Crystal & Space group & Case & Functional & Result \\
\hline
Ti4GeC3 & R-3m & face: (0 1 8) & r2SCAN, with faces that a learned potential relaxed and DFT didn't & energy of formation of a 5 nm nanocrystal based on surface slabs optimised with an ML potential instead of DFT -0.718 eV per atom \\
Cu2As & P4/nmm & - & DFT (r2SCAN) & magnetic moment 0.0 μB/atom \\
TiTa3C4 & Pm-3m & - & DFT (r2SCAN) & bulk modulus K 323 GPa \\
Li2CuPO4 & Cmcm & - & DFT (r2SCAN) & E_ST(h⁺) 1.20 eV; energy of the self-trapped hole level above the valence band maximum 2.44 eV \\